First-principles data

At the DFT-r2SCAN level, Mg6ZrBi [#38] shows a permittivity at 633 nm (ε1) of -7.0 and a permittivity at 633 nm (ε2) of 30.
According to DFT-r2SCAN, GdHg3 [#194] has a permittivity at 633 nm (ε1) of -8.9 and a permittivity at 633 nm (ε2) of 14.
At the DFT-r2SCAN level, Zr2Ti3Ru [#166] shows a permittivity at 633 nm (ε1) of 5.4 and a permittivity at 633 nm (ε2) of 27.
According to DFT-r2SCAN, Y2Au2Ga3 [C2/m] has a permittivity at 633 nm (ε1) of -3.2 and a permittivity at 633 nm (ε2) of 20.
At the DFT-r2SCAN level, SrSc2MgAu4 [#166] shows a permittivity at 633 nm (ε1) of -8.7 and a permittivity at 633 nm (ε2) of 10.
According to DFT-r2SCAN, Pd3AuB [Amm2] has a permittivity at 633 nm (ε1) of -4.6 and a permittivity at 633 nm (ε2) of 14.
According to DFT-r2SCAN, Ti2Ni3Zn [#123] has a permittivity at 633 nm (ε1) of 5.5 and a permittivity at 633 nm (ε2) of 14.
At the DFT-r2SCAN level, LaNi9Si3 [C2/m] shows a permittivity at 633 nm (ε1) of -5.5 and a permittivity at 633 nm (ε2) of 22.
At the DFT-r2SCAN level, Y2NiSi3 [#191] shows a permittivity at 633 nm (ε1) of 1.1 and a permittivity at 633 nm (ε2) of 20.
At the DFT-r2SCAN level, Pd2Zn6Al [#12] shows a permittivity at 633 nm (ε1) of -7.6 and a permittivity at 633 nm (ε2) of 19.
At the DFT-r2SCAN level, LaTiAlGe2 [#119] shows a permittivity at 633 nm (ε1) of 1.9 and a permittivity at 633 nm (ε2) of 22.
At the DFT-r2SCAN level, Y2IrInC [#123] shows a permittivity at 633 nm (ε1) of 0.01 and a permittivity at 633 nm (ε2) of 16.
At the r2SCAN+rVV10 level, BaYTe2 [#166] shows a permittivity at 633 nm (ε1) of 2.3 and a permittivity at 633 nm (ε2) of 1.3.
According to DFT-r2SCAN, Ba2Au3GaSn4 [P-4m2] has a permittivity at 633 nm (ε1) of -1.4 and a permittivity at 633 nm (ε2) of 17.
According to DFT-r2SCAN, Ti8CN2 [#12] has a permittivity at 633 nm (ε1) of 3.6 and a permittivity at 633 nm (ε2) of 20.
At the DFT-r2SCAN level, MgTi4Ru5 [#123] shows a permittivity at 633 nm (ε1) of 22 and a permittivity at 633 nm (ε2) of 29.
According to DFT-r2SCAN, Ca3InN [Pm-3m] has a permittivity at 633 nm (ε1) of 1.0 and a permittivity at 633 nm (ε2) of 6.4.
At the DFT-r2SCAN level, Sr2Ir2CuSi3 [#38] shows a permittivity at 633 nm (ε1) of 1.7 and a permittivity at 633 nm (ε2) of 15.
According to DFT-r2SCAN, Y4GaSe3 [#65] has a permittivity at 633 nm (ε1) of 0.53 and a permittivity at 633 nm (ε2) of 8.4.
According to DFT-r2SCAN, Cu8ZnIn3 [#160] has a permittivity at 633 nm (ε1) of -17 and a permittivity at 633 nm (ε2) of 20.
At the DFT-r2SCAN level, Cu2AuSiS4 [#121] shows a permittivity at 633 nm (ε1) of 4.6 and a permittivity at 633 nm (ε2) of 0.63.
According to DFT-r2SCAN, Pd2Au3Bi2 [#2] has a permittivity at 633 nm (ε1) of -5.5 and a permittivity at 633 nm (ε2) of 24.
According to DFT-r2SCAN, Pt5SnGe [#123] has a permittivity at 633 nm (ε1) of -2.8 and a permittivity at 633 nm (ε2) of 32.
At the DFT-r2SCAN level, Ti5RuRh4 [#123] shows a permittivity at 633 nm (ε1) of 7.4 and a permittivity at 633 nm (ε2) of 16.
According to DFT-r2SCAN, Ba3Pt8Sn [#160] has a permittivity at 633 nm (ε1) of 5.8 and a permittivity at 633 nm (ε2) of 22.
At the DFT-r2SCAN level, CaBe2Ge2 [#129] shows a permittivity at 633 nm (ε1) of 6.3 and a permittivity at 633 nm (ε2) of 8.6.
At the DFT-r2SCAN level, Y2IrCuC [#123] shows a permittivity at 633 nm (ε1) of 2.4 and a permittivity at 633 nm (ε2) of 13.
At the DFT-r2SCAN level, AgGa6Al12 [#148] shows a permittivity at 633 nm (ε1) of -49 and a permittivity at 633 nm (ε2) of 27.
According to DFT-r2SCAN, Ti4NbMn [C2/m] has a permittivity at 633 nm (ε1) of 3.0 and a permittivity at 633 nm (ε2) of 27.
According to DFT-r2SCAN, Y4Ag3Au2 [#164] has a permittivity at 633 nm (ε1) of -7.3 and a permittivity at 633 nm (ε2) of 12.
At the r2SCAN+rVV10 level, Hf2TaSe6 [C2/m] shows a permittivity at 633 nm (ε1) of 7.6 and a permittivity at 633 nm (ε2) of 15.
According to DFT-r2SCAN, Zr6MnSi2 [P-62m] has a permittivity at 633 nm (ε1) of -0.87 and a permittivity at 633 nm (ε2) of 20.